Calculated properties

Compound & Space group & System & Theory & Remark & Result \\
\hline
the aqueous cleavage of the Si-Si bond of SiH3-SiH3 (a cluster model of silicon) by OH⁻ & - & 2 further explicit waters, etchant at 1 mol/L, associative path & LC-ωPBE-D3(BJ)/SMD//B3LYP-D4 & this method missed its lab check; in ωB97M-V/SMD it lies below a neighboring minimum, so is no barrier from that side & Gibbs energy of the second transition state relative to the separated reactants (Si-Si breaks, 25 °C) 38.4 kJ/mol \\
amorphous Ga-Zn-O with Ga:Zn = 1:2 & - & O atom (bonded to 1 Ga and 2 Zn; 2.93 Å from the defect) at an O vacancy with one H 3.9 Å away (charge -1; as H on metal; the missing O was bonded to 4 Zn; the metals nearest to the vacant site are Zn at 1.6 Å, Zn at 1.8 Å, Zn at 1.9 Å, Zn at 2.1 Å and Zn at 2.9 Å) & LAK on r²SCAN geometries & such values missed their lab check; a learned potential made the glass; it may ionize in a larger cell; metals trap two of the electrons, and in HSE06 such forms are almost never as stable as charge +1 & quadrupole coupling C_Q of ¹⁷O 5.13 MHz \\
yttrium and tungsten co-doped Hf0.5Zr0.5O2, antipolar orthorhombic phase (Pbca), at 12.5% and 6.25% of cation sites, respectively & - & fully relaxed, single Hf13Zr13Y4W2O64 SQS & r²SCAN+rVV10 & - & effective coordination number of W 6.1; mean bond length of W 1.961 Å; effective coordination number of O 3.3; mean bond length of O 2.129 Å \\
clean (-111) face of HfO2 in the monoclinic phase & - & surface Hf atom (bonded to 6 O, and to O of the adsorbate; 0.8 Å below the adsorbate-free surface's top heavy atom) beside adsorbed atomic O, at a coverage of 0.76/nm² & PBEsol ΔSCF on r²SCAN+rVV10 geometries & its lab check passed, but had no case like this; its calibration, in a metal, may not carry over; less sure for a transition metal in a compound & core-level Hf 4f7/2 binding energy (from the vacuum level of the adsorbate-free surface, calibrated to one measured line) 21.16 eV \\
reaction Cu(dmap)* → Cu(CH3N(CH2)CH2CH(CH3)O)* + H* on Al/Cu-terminated θ-CuAl2(101) & - & dmap: 1-dimethylamino-2-propoxide & harmonic transition-state theory on RPBE//rev-vdW-DF2 & - & log10 of the forward rate constant in s⁻¹ (200 °C) -3.0; log10 of the forward rate constant in s⁻¹ (300 °C) -0.1; log10 of the forward rate constant in s⁻¹ (400 °C) 2.0 \\
antipolar orthorhombic (Pbca) Hf0.5Zr0.5O2 doped with 6.25 cat.% Ca, charge-compensated by oxygen vacancies on 3.12% of the O sites & - & +2% biaxial strain relative to the polar phase's (001) plane, lowest-energy orientation for this phase, one Hf15Zr15Ca2O62 SQS cell & HSE06 on r²SCAN+rVV10 geometries & not checked against measurements & computed band gap (counting any defect levels) 5.33 eV \\
solid La(bipy)(hfac)3 & - & molecular crystal, space group P-1, 4 formula units per primitive cell, hypothetical packing copied from the Tb analogue, an ordered model of a disordered crystal & rev-vdW-DF2 & - & density 2.015 g/cm³ \\
rocksalt MgO with 4 Mg replaced by Be in a supercell of 16 formula units & - & one quasi-random cell, (001) film clamped to the lattice of NbN, space group P1, pseudocubic axes a ≤ b, single domain at 0 K and fixed strain & r²SCAN+rVV10 with PBEsol's Born charges and ε∞ & not checked against measurements; the rock-salt cell is far from its ideal form; the film keeps a shear from its dopants' order; r2SCAN+rVV10 misses the rise in permittivity seen in real (Be,Mg)O films & permittivity between fields of ±1 MV/cm (normal to the film) 7.90; polarization induced by 1 MV/cm (normal to the film, in the stiffer sense) 0.61 μC/cm²; energy density stored at 1 MV/cm (normal to the film, in the stiffer sense) 0.30 J/cm³ \\
ligand-exchange equilibrium [Ni(H2O)6]²⁺ + C6H18N4 ⇌ [Ni(C6H18N4)(H2O)2]²⁺ + 4 H2O in water & - & ligand, in any protonation state: triethylenetetramine & PBE0-D3(BJ)/SMD//B3LYP-D4 with no outer waters & the same calculation in ωB97M-V/SMD missed its lab check; the method's mean absolute error on like measurements is 10.0 log units & log10 of the binding constant at 25 °C 29.6 \\
the gas-phase dissociative ionization e⁻ + LaH(NMe2)2 → LaH(NMe2) + NMe2⁺ (rearranged) + 2 e⁻ & - & - & CCSD(T)//ωB97X-D3(BJ) & not checked against measurements & thermochemical threshold energy at 0 K 9.35 eV \\
ZrHfO4 & Pc & N_O-Y_Zr, chemically ordered alloy, most stable configuration at every charge state & HSE06 & the supercell may bias an open shell's anisotropy; not checked against measurements & change in formation energy at a hydrostatic volume change of -1.5% (charge +1, Fermi level at the valence band top) 230 meV; change in formation energy at a hydrostatic volume change of +1.5% (charge +1, Fermi level at the valence band top) -227 meV; change in formation energy at -2% biaxial strain in the (001) plane (charge +1, Fermi level at the valence band top) 399 meV; change in formation energy at +2% biaxial strain in the (001) plane (charge +1, Fermi level at the valence band top) -375 meV; change in formation energy at -1% strain under uniaxial stress along [100] (charge +1, Fermi level at the valence band top) 16 meV; change in formation energy at +1% strain under uniaxial stress along [100] (charge +1, Fermi level at the valence band top) -16 meV \\
PSG with a cation fraction P/(P + Si) of 1/9 (model Si32P4O74) & - & reaction P=O + HCl → P(Cl)-OH of one molecule with one P=O bond, representative site with d(P=O) = 1.45 Å, nearest-neighbour O at 1.45, 1.57, 1.57 and 1.58 Å from the attacked P, =O atom bound to 1 P & transition-state theory on r²SCAN+rVV10 & not checked against measurements; the glass is a bond-switching model; no tunnelling or back reaction & log10 of the prefactor in s⁻¹ (including the zero-point term, 900 °C) 12.7 \\